Calculated properties

## CsPrCdTe$_{3}$ (Cmcm, No. 63)
r2SCAN+rVV10 results
bulk modulus B$_{0}$: 20 GPa

## ZnPdF6 (R-3)
r2SCAN+rVV10 results
bulk modulus B$_{0}$: 52 GPa

## BaLu$_{2}$NiO$_{5}$ (Immm, No. 71)
DFT (r2SCAN) results
bulk modulus B$_{0}$: 155 GPa

## MnFe$_{3}$ (P6$_{3}$/mmc, No. 194), no spin
DFT-PBE results
bulk modulus B$_{0}$: 292 GPa

## LuBeGa (P63/mmc)
DFT (r2SCAN) results
bulk modulus B$_{0}$: 90 GPa

## Th3N4 (R-3m)
r2SCAN+rVV10 results
bulk modulus B$_{0}$: 159 GPa

## HoIn$_{3}$ (Pm$\bar{3}$m, No. 221)
DFT (r2SCAN) results
bulk modulus B$_{0}$: 63 GPa

## Pd$_{2}$Sb (P$\bar{6}$2m, No. 189)
DFT (r2SCAN) results
bulk modulus B$_{0}$: 137 GPa

## WIrP (P$\bar{6}$2m, No. 189), no spin
DFT (r2SCAN) results
bulk modulus B$_{0}$: 278 GPa

## Cs$_{2}$PuO$_{2}$Cl$_{4}$ (C2/m, No. 12)
r2SCAN+rVV10 results
bulk modulus B$_{0}$: 18 GPa

## EuTa$_{2}$Os$_{4}$Si$_{2}$ (I4/mmm, No. 139)
DFT (r2SCAN) results
bulk modulus B$_{0}$: 176 GPa

## TiFeP (Pnma), no spin
DFT (r2SCAN) results
bulk modulus B$_{0}$: 231 GPa

## Ti$_{6}$Hg$_{2}$B (P$\bar{3}$m1, No. 164)
DFT (r2SCAN) results
bulk modulus B$_{0}$: 118 GPa

## Tl6InAs3 (P-1), no spin
r2SCAN+rVV10 results
bulk modulus B$_{0}$: 29 GPa

## RbScO$_{2}$ (R$\bar{3}$m, No. 166)
r2SCAN+rVV10 results
bulk modulus B$_{0}$: 110 GPa

## Li$_{5}$Nd$_{4}$LuSe$_{2}$S$_{8}$ (P$\bar{1}$, No. 2)
DFT (r2SCAN) results
bulk modulus B$_{0}$: 45 GPa

## Os$_{6}$GaB$_{3}$ (P$\bar{6}$m2, No. 187)
DFT (r2SCAN) results
bulk modulus B$_{0}$: 345 GPa

## EuAu4Cd2 (I4/mmm)
DFT (r2SCAN) results
bulk modulus B$_{0}$: 93 GPa

## Sc2SiI (P63/mmc)
DFT (r2SCAN) results
bulk modulus B$_{0}$: 52 GPa

## Sc$_{2}$NiB$_{6}$ (P2/m, No. 10)
DFT-PBE results
bulk modulus B$_{0}$: 202 GPa

## TiClF3 (C2/m)
r2SCAN+rVV10 results
bulk modulus B$_{0}$: 23 GPa

## Pd$_{4}$Al$_{3}$Si (R3, No. 146)
DFT (r2SCAN) results
bulk modulus B$_{0}$: 170 GPa

## tetragonal NdRh2Si2 (I4/mmm, No. 139)
DFT (r2SCAN) results
bulk modulus B$_{0}$: 151 GPa

## Ti7Rh2B10 (Cmmm)
DFT-PBE results
bulk modulus B$_{0}$: 233 GPa